When the gas-phase ligand exchange SiF4 + BH3 → SiHF3 + BH2F is calculated with r2SCAN-D4//ωB97X-D3(BJ) (remark: not checked against measurements), the activation enthalpy at 298 K (from separated reactants, singlet path) is 45.9 kJ/mol.
When a defect pair of a Hf dopant on an In site and an O-site vacancy (HfIn–VO) in monoclinic indium gallium zinc oxide (InGaZnO4) (P2/m, #10) (ordered cation sublattice, In site [6 O, avg. 2.19 Å] and O site [1 Ga + 3 In, avg. 2.15 Å], net moment 1 μB (charge +2) and 0 μB (charge +1), charge +1 in a metastable configuration) is calculated with DFT-HSE06 (remark: one charge is never the lowest (negative U); the pair isn't bound at some charges; such energies were too low in their lab check), the vertical photoionization energy (electron release from charge +1) is 1.54 eV and the vertical emission energy if radiative (hole capture at charge +1) is 1.48 eV.
When YNi4B (P6/mmm) is calculated with TASK (remark: not checked against measurements), the Fermi surface area summed over both spins is 19.1 Å⁻², the mean Fermi velocity is 4.54 ×10⁵ m/s and the density of states at the Fermi level is 0.348 states/(eV atom).
We ran r2SCAN+rVV10 on atomic Cl adsorbed on bare anatase TiO2(101) (coverage of 0.86 nm⁻²) and found that its deformation energy of the surface is 0.24 eV, its interaction energy of the deformed adsorbate and surface is -0.94 eV, its nonlocal dispersion term of the adsorption energy is -0.14 eV, its zero-point energy change on adsorption is 0.03 eV and its highest harmonic wavenumber of the adsorbate is 193 cm-1.
We ran rev-vdW-DF2 on NH3 adsorbed on Mo(321) precovered with 7.2 F per nm² (1.11 nm² cell) (remark: this method missed its lab check on clean surfaces) and found that its adsorption energy (negative if bound) is -1.35 eV and its change in adsorption energy from the clean surface (positive if weaker) is -0.16 eV.
We ran r2SCAN on r2SCAN+rVV10 geometries on a surface O atom (bonded to 3 Hf, and to Zr of the adsorbate; 1.2 Å below the adsorbate-free surface's top heavy atom) beside reacted ZrCl4 (split into Cl3Zr (on Hf and O) and Cl (on Hf)) on hydroxylated monoclinic HfO2(-111), with 2.3 terminal OH and 2.3 bridging OH per nm² (coverage 0.76 per nm²) (remark: other products may be lower) and found that its Bader charge of O (ground state) is -1.36 e and its Bader charge of O (with the core hole, counting its charge) is -0.84 e.
When the reaction N-H* + WF6 → N-WF5* + HF on amorphous Si3N4 with 4.3×10¹⁴ cm⁻² NH2 and 4.3×10¹⁴ cm⁻² NH (lateral cell area: 1.16 nm²) is calculated with r2SCAN+rVV10 (remark: not checked against measurements; its edge-sharing tetrahedra may be unusually reactive; one patch of a glass that a learned potential made; the slab has a lower form), the reaction energy (from the separated reactants to the adsorbed products) is -0.49 eV, the reaction energy (from the separated reactants to the separated products) is -0.14 eV and the desorption energy of the gaseous product is 0.35 eV.
When the reaction Cu(dmap)2* → Cu(CH3N(CH3)CH2CH(CH2)O)(dmap)* + H* on Al-terminated θ-CuAl2(001) (dmap: 1-dimethylamino-2-propoxide) is calculated with harmonic transition-state theory on optB88-vdW//rev-vdW-DF2 (remark: the same calculation in rev-vdW-DF2 missed its lab check on barriers; a bond is so stretched that an adsorbate may be little more than its pieces), the log10 of the backward rate constant in s⁻¹ (300 °C, per site at unit coverages) is 2.5.